{"compound": "reaction Si2H6* → 2 SiH3* on Rh(111) precovered with 1.3 hfac per nm²", "system": "1.57 nm² cell, hfac: hexafluoroacetylacetonate", "method": "harmonic transition-state theory on optB88-vdW//rev-vdW-DF2", "remark": "the same calculation in rev-vdW-DF2 missed its lab check on clean surfaces' barriers; the path may rise further; only an estimate, as no saddle converged; further bonds break past the saddle", "log10 of the backward rate constant in s⁻¹ (300 °C, per site at unit coverages)": -25.3, "log10 of the reaction probability per collision from the gas (300 °C, if the layer doesn't block it)": -2.1}
{"compound": "HBr-adsorbed GaAs(110) (surface density 6.7 HBr nm⁻², no preadsorbed species)", "system": "in-plane supercell area: 1.35 nm2", "method": "r²SCAN+rVV10", "remark": "a rebuilt layer, which a real surface needn't reach; from a provisional projection", "mean ICOHP of the intact back bonds to As before the modification (surface Ga bonded to 1 Br of the added atoms) [eV]": -5.17, "mean ICOHP of the intact back bonds to As after the modification (surface Ga bonded to 1 Br of the added atoms) [eV]": -4.98}
{"compound": "4H-SiC(0001), with one H on each top Si atom", "system": "band of the umbrella of CH3 bonded to N (mixed with the antisymmetric deformation of CH3 bonded to N; 6 modes per cell) at the reacting site after the step Si-H* + Hf(NMe2)4 → Si-Hf(NMe2)3* + HNMe2, 1.0 nm² cell", "method": "PBEsol", "remark": "not checked against measurements; the product may have lower forms; rough, from few k-points", "infrared intensity (per cell, summed over both in-plane directions) [km/mol]": 23}
{"compound": "amorphous AlF3", "system": "ligand transfer F* + Zn(C2H5)2 → C2H5* + ZnF(C2H5), which hands C2H5 to a top Al atom (originally bonded to 5 F), 1.39 nm² cell", "method": "rev-vdW-DF2//r²SCAN+rVV10", "remark": "r2SCAN+rVV10 missed its lab check on barriers; a lower path may exist; a more strongly bound state lies off this path; one site of one small amorphous model; the barrier may be largely the molecule's release from another site; the saddle may be that of another motion", "overall barrier (largest rise from any state to a later one, desorption included) [eV]": 1.32}
{"compound": "the reactant complex of the gas-phase protolysis Ta(CH3)3Cl2 + CH3CH2OH → Ta(CH3CH2O)(CH3)2Cl2 + CH4", "system": "singlet", "method": "ωB97X-D3(BJ)", "entropy at 298 K and 1 bar relative to the separated reactants [J/(mol K)]": -164.8, "total Hirshfeld charge on the first reactant's atoms [e]": -0.19}
{"compound": "In-site-doped InP (F-43m) with 6.1×10²⁰ Ti atoms per cm³ (3.12% of that sublattice)", "system": "uncharged dopants in a regular array, lattice held at its r2SCAN+rVV10 size and shape before doping, -42m symmetry at the dopant", "method": "r²SCAN", "remark": "not checked against measurements; another form is close in energy, and other methods may prefer it", "mean nearest-neighbor distance of Ti [Å]": 2.456, "displacement of Ti from the lattice site [Å]": 0.00, "magnetic moment per dopant [μB]": 1, "mean nearest-neighbor distance of the replaced atom in the undoped host [Å]": 2.549, "mean linear lattice strain if the cell were freed [%]": -0.117, "linear lattice strain per dopant density [Å³]": -1.91}
{"compound": "amorphous In-Zn-O with In:Zn = 1:5", "system": "O atom (bonded to 2 In and 1 Zn; 2.96 Å from the defect) at an O vacancy holding one H (charge -1; as H on metal; the missing O was bonded to 2 In and 2 Zn; nearest metals Zn at 1.8 Å, In at 2.3 Å, In at 2.4 Å, Zn at 2.7 Å and Zn at 3.6 Å)", "method": "LAK on r²SCAN geometries", "remark": "such values missed their lab check; a learned potential made the glass; it may ionize in a larger cell; metals trap two of the electrons, and in HSE06 such forms are almost never as stable as charge +1", "quadrupole coupling C_Q of ¹⁷O [MHz]": 4.52}
{"compound": "Ge(100)-p(2×2) (clean, buckled dimers)", "system": "surface Ge atom (bonded to 4 Ge, and to Al of the adsorbate; 1.8 Å below the adsorbate-free surface's top heavy atom) beside the adsorbed product of the step AlMe2(OiPr) → AlMe(OiPr)* + Me*, surface concentration Γ = 0.78 nm⁻²", "method": "r²SCAN on r²SCAN+rVV10 geometries", "remark": "the product may have lower forms", "Bader charge of Ge (ground state) [e]": -0.36, "Bader charge of Ge (with the core hole, counting its charge) [e]": -0.64}
{"compound": "Dy2O3", "space_group": "Ia-3", "system": "interstitial Si, in the growth that favours it most, with chemical potentials relative to the elements of 0 eV for Si", "method": "r²SCAN with HSE06 band edges", "remark": "a lower state may be missing; an unsure finite-size correction; the guest's 4f shell is frozen; not checked against measurements", "formation energy with Fermi level in mid gap [eV]": 0.15}
{"compound": "HfO2 on Ge(001)", "system": "O atom (bonded to 2 Hf at 1.95 to 2.01 Å with an angle of 166°; 3.6 Å from the defect's centre; 2.5 Å into the amorphous HfO2 from the interface) at a Ge dangling bond (backed by two Ge and one O) with added Cl (charge 0; 0.1 Å into the amorphous HfO2 from the interface) in a stack", "method": "PBEsol ΔSCF on HSE06 geometries", "remark": "atoms' shifts narrowly missed their lab check; one small model of the interface", "core-level O 1s binding-energy shift (relative to the mean line inside the amorphous HfO2 without the defect) [eV]": -1.07, "initial-state part of the O 1s shift (relative to the mean line inside the amorphous HfO2 without the defect) [eV]": -0.76, "final-state (screening) part of the O 1s shift (relative to the mean line inside the amorphous HfO2 without the defect) [eV]": -0.31}
{"compound": "monoclinic HfO2", "space_group": "P21/c", "system": "Nb on Hf's site next to Sn on Hf's site, charge -2, spin 1/2, about C1 symmetry, nucleus: Nb with 7 O at 1.95 to 2.28 Å, part of the defect and with the most spin", "method": "r²SCAN on HSE06 geometries", "remark": "transition-metal guests' couplings missed their lab check; much of the isotropic part may be the PAW potential's error; the PAW potential put a test molecule's isotropic part far off; the orbital term is left out, and may be large; in a test radical the isotropic part was over 25% off the all-electron value", "isotropic ⁹³Nb hyperfine coupling a [MHz]": -288}
{"compound": "interstitial H in amorphous In-Sn-Zn oxide (In:Sn:Zn = 4:1:1)", "method": "HISS", "remark": "a learned potential made the glass; not checked against measurements", "standard deviation over sites of the transition level (+1/-1, counting only the hydride at -1) [eV]": 0.22}
{"compound": "rutile GeO₂", "system": "Sc substituting for Ge (Sc_Ge), spin state with total moment 1 μB for defect charge 0 and 0 μB for defect charge -1", "method": "HISS", "remark": "such values missed their lab check", "vertical emission energy if radiative (electron capture at charge 0) [eV]": 2.64, "vertical photoionization energy (hole release from charge 0) [eV]": 2.40}
{"compound": "intermediate in the aqueous cleavage of the Si-O bond of Si(OH)3-OC(O)CH3 (a cluster model of deposited SiO2) by acid hydrolysis with H3O⁺", "system": "3 further explicit waters, etchant at 1 mol/L, associative path; at this point: adduct", "method": "ωB97M-V/SMD//B3LYP-D4", "Si-O Wiberg bond order (bond to the leaving group)": 0.38, "intrinsic atomic orbital charge on the central Si [e]": 1.90, "intrinsic atomic orbital charge on the leaving O [e]": -0.57}
{"compound": "β-Ga₂O₃", "system": "Be–Fe complex (Be_Ga–Fe_Ga), charge -1, spin 5/2, on the Ga site with 4 O at a mean 1.84 Å and the Ga site with 6 O at a mean 2.00 Å, about C1 symmetry, nucleus: O with 3 Ga at 1.86 to 2.08 Å and 1 Fe at 2.07 Å, 2.07 Å from the atom with the most spin", "method": "HSE06", "net p spin on the atom (in its PAW sphere) [electrons]": 0.063}
{"compound": "pristine (110) surface of rutile TiO₂", "system": "ordered monolayer of the phosphonic acid C12H11O3P (R-PO(OH)2 → RPO3H* + H*, R = biphenyl-4-yl, H* on a surface anion), surface density 3.49 molecules per nm², 2 in each cell", "method": "BEEF-vdW on rev-vdW-DF2 geometries", "remark": "this kind of calculation missed its lab check; sensitive to the slab's thickness; such changes were mostly too negative; protons moved, so the layer isn't quite the equation's product", "change in work function on coating (the step in the vacuum level, with no band bending) [eV]": -1.74}
{"compound": "amorphous InGaZnO4 of low density (5.53 g/cm³)", "system": "O atom (bonded to 1 In, 1 Ga and 1 Zn; 3.95 Å from the defect) at an O vacancy with one H 3.2 Å away (charge -1; as H on metal; the missing O was bonded to 3 In and 1 Ga; the metals nearest to the vacant site are Zn at 1.4 Å, In at 1.8 Å, In at 2.3 Å, Ga at 3.0 Å and Ga at 3.5 Å)", "method": "r²SCAN", "remark": "such values missed their lab check; a learned potential made the glass; metals trap two of the electrons, and in HSE06 such forms are almost never as stable as charge +1; includes a lasting rearrangement of the glass", "quadrupole coupling C_Q of ¹⁷O [MHz]": 4.69, "field-gradient asymmetry η": 0.05}
{"compound": "polar orthorhombic (Pca21) ZrO₂ with Ga on 12.5% of the cation sites and compensating vacancies on 3.12% of the O sites", "system": "film constrained in plane to the (111) net of the polar phase, biaxially strained by 0%, own lowest-energy orientation, alloy modeled by one Zr₂₈Ga₄O₆₂ SQS", "method": "PBEsol", "remark": "not checked against measurements; the best-oriented polar phase is strongly distorted", "shortest edge of the pseudocubic cell [Å]": 5.026, "middle edge of the pseudocubic cell [Å]": 5.082, "longest edge of the pseudocubic cell [Å]": 5.251}
{"compound": "the reaction WO2Cl2* → WOCl2* + O* on Si-terminated tetragonal WSi2(112) precovered with 7.2 H per nm²", "system": "1.24 nm² cell", "method": "optB88-vdW//rev-vdW-DF2", "remark": "the same calculation in rev-vdW-DF2 missed its lab check on clean surfaces' barriers; the layer rearranges into a higher form than its reference, and a lower one may exist", "activation barrier from the adsorbed reactant [eV]": 0.88}
{"compound": "MgO", "space_group": "Fm-3m", "system": "Ti on Mg's site next to a vacancy of O, charge +1, spin 1/2, about C2v symmetry, nucleus: O with 5 Mg at 2.11 to 2.12 Å and 1 Ti at 2.13 Å, 2.13 Å from the atom with the most spin", "method": "r²SCAN on HSE06 geometries", "remark": "the sign means little, as η is near 1", "quadrupole coupling eQVzz/h of ¹⁷O [MHz]": 0.72}
{"compound": "the gas-phase dissociative electron attachment e⁻ + MoCl5(NiPr2) → MoCl4(NiPr2) + Cl⁻", "method": "r²SCAN-D4//ωB97X-D3(BJ)", "remark": "not checked against measurements", "thermochemical threshold energy at 0 K [eV]": -2.31}
{"compound": "isolated slab with 8 metal-atom layers built from bulk ferroelectric Pca21 ZrO₂ in the (101) orientation", "system": "c as the polar axis, uptake of 5 H₂O per surface in a 37 Å² cell", "method": "r²SCAN+rVV10", "remark": "not checked against measurements; the bare film is only metastable; it may have no barrier to the lower form; some molecules are loosely bound and turn easily; sensitive to the arrangement of H; only metastable", "change in ionisation energy from the bare film (from the bulk band edge, mean of both faces) [eV]": -0.19}
{"compound": "Ti-substituted Pca2₁ HfO₂, 12.5% of cation sites", "system": "(001)-oriented film at -2% epitaxial strain, biaxial, one Hf₂₈Ti₄O₆₄ special quasirandom structure, uniform switching through the t-phase", "method": "r²SCAN", "remark": "the same calculation in r2SCAN+rVV10 missed its lab check; the tetragonal structure is distorted; real films switch at far lower fields", "intrinsic coercive field from the path's steepest slope (forward) [MV/cm]": 14.4, "intrinsic coercive field from the path's steepest slope (backward) [MV/cm]": 24.8}
{"compound": "α-quartz SiO₂", "system": "Al–F complex (Al_Si–Fᵢ), spin state with total moment 1 μB for defect charge +1 and 0 μB for defect charge 0", "method": "HSE06 + one-dimensional multiphonon theory", "remark": "the same atoms are lower as another defect; from an extrapolated curve; such values missed their lab check badly, and real capture can be far faster", "direct multiphonon capture cross-section at 300 K (hole capture at charge 0) [cm²]": 6.4e-17, "direct multiphonon capture cross-section at 150 K (hole capture at charge 0) [cm²]": 9.8e-18, "direct multiphonon capture cross-section at 450 K (hole capture at charge 0) [cm²]": 1.7e-16, "direct multiphonon capture coefficient at 300 K (hole capture at charge 0) [cm³/s]": 3.7e-10, "activation energy of the capture cross-section near 300 K (hole capture at charge 0) [eV]": 0.07}